Simulation summary

When Ir substituting for Pd (6-fold site) in palladium thallium selenide (Pd2TlSe3) (P-3m1) (1 out of 12) is calculated with HSE06 (remark: doubtful), the calculated largest eigenvalue gap in the neighborhood of the Fermi level is 0.239 eV. We ran SOGGA on Zn4CdSe4Te (R3m) and found that its calculated bandgap energy is 0.00 eV.